According to optB88-vdW//rev-vdW-DF2, the reaction Ir(EtCp)(cod)* → Ir(EtCp)* + cod* on Ir(100) (cod: 1,5-cyclooctadiene) (remark: the same calculation in rev-vdW-DF2 missed its lab check; only an estimate, as no saddle converged) has an activation barrier from the adsorbed reactant of 3.01 eV and an energy of the transition state relative to the gas-phase reactant of 1.17 eV. According to optB88-vdW//rev-vdW-DF2, the reaction MoF5* → MoF4* + F* on Mo(110) precovered with 3.6 C2H5 per nm² (1.12 nm² cell) (remark: the same calculation in rev-vdW-DF2 missed its lab check on clean surfaces' barriers; it may split as it lands) has an activation barrier from the adsorbed reactant of 0.34 eV. According to rev-vdW-DF2, the reaction Ru(hfac)2(CO)2* → Ru(hfac)(CO)2* + hfac* on Ru(0001) precovered with 3.8 CO per nm² (1.59 nm² cell, hfac: hexafluoroacetylacetonate) (remark: this method missed its lab check on clean surfaces' barriers; a lower path may have been missed; DFT didn't follow the whole path; an earlier saddle may be higher) has an activation barrier from the adsorbed reactant of 0.63 eV and an energy of the transition state relative to the gas-phase reactant of -2.32 eV. At the rev-vdW-DF2 level, the reaction Hf(cyclo[CCHCHCHCH])(NH)Cl* → Hf(cyclo[CCHCHCHCH])Cl* + NH* on Hf/N-terminated HfN(100) (remark: this method missed its lab check) shows an activation barrier from the adsorbed reactant of 2.14 eV.